Simulation summary

At the r²SCAN+U shifted to the HSE06 gap level, AgCrO2F2 (P21/m) shows a direct absorption at 589 nm of 20 per μm.

According to r²SCAN+rVV10 shifted to the HSE06 gap, CuIBr3 (P-1) has a direct absorption at 589 nm of 45 per μm.

According to r²SCAN+rVV10 shifted to the HSE06 gap, K2TlVTe4 (I-42m) has a direct absorption at 589 nm of 21 per μm.

At the r²SCAN shifted to the HSE06 gap level, AgCu2RuF8 (P-1) shows a direct absorption at 589 nm of 13 per μm.

At the r²SCAN+rVV10 shifted to the HSE06 gap level, InTeSe (P21/c) shows a direct absorption at 589 nm of 52 per μm.

At the r²SCAN+rVV10 shifted to the HSE06 gap level, SrSnSeS (Pmm2) shows a direct absorption at 589 nm of 33 per μm.

At the r²SCAN+rVV10 shifted to the HSE06 gap level, Au2Sb3Xe2F19 (P-1) shows a direct absorption at 589 nm of 0.00 per μm and an efficiency of an ideal solar cell 0.5 μm thick by direct absorption of 13.4 %.

At the r²SCAN+rVV10 shifted to the HSE06 gap level, Pa2TeCl8 (C2/m) shows a direct absorption at 589 nm of 4.2 per μm.

According to r²SCAN+rVV10 shifted to the HSE06 gap, CsAt2 (I4/mmm) has a direct absorption at 589 nm of 23 per μm.

According to r²SCAN+rVV10 shifted to the HSE06 gap, In2TaBr8 (P-1) has a direct absorption at 589 nm of 12 per μm.

According to r²SCAN+U shifted to the HSE06 gap, NiMn3Sn2(PO4)6 (P1) has a direct absorption at 589 nm of 8.6 per μm.

According to r²SCAN+rVV10 shifted to the HSE06 gap, MnFeTe2 (P-4m2) has a direct absorption at 589 nm of 29 per μm and an efficiency of an ideal solar cell 0.5 μm thick by direct absorption of 16.8 %.

At the r²SCAN+rVV10 shifted to the HSE06 gap level, C32H16Cl2N8Sn (P-1) shows a direct absorption at 589 nm of 0.00 per μm and an efficiency of an ideal solar cell 0.5 μm thick by direct absorption of 21.7 %.

According to r²SCAN+rVV10 shifted to the HSE06 gap, Rb2PdI2Cl4 (I4/mmm) has a direct absorption at 589 nm of 39 per μm.

At the r²SCAN shifted to the HSE06 gap level, AgMoTeO6 (P-31c) shows a direct absorption at 589 nm of 23 per μm.

According to r²SCAN+rVV10 shifted to the HSE06 gap, RbHgNpTe3 (Cmcm) has a direct absorption at 589 nm of 11 per μm and an efficiency of an ideal solar cell 0.5 μm thick by direct absorption of 20.0 %.